Calculated properties

Within DFT-PBEsol, Hf$_2$PtGe (P2$_1$/m) (+1.5% biaxial strain in the (001) plane, other dimensions held) is found to have a density of states within about 0.2 eV of the Fermi level of 0.663 states/eV per atom, an energy relative to the unstrained cell of 9.599 meV/atom and a mean in-plane stress, positive in tension of 5.296 GPa.